Calculated properties

Within r2SCAN with spin-orbit coupling, HfAs$_2$ (space group Pnma) is found to have a k-space separation of the Weyl nodes closest to the Fermi level (r2SCAN) of 0.00 Å⁻¹.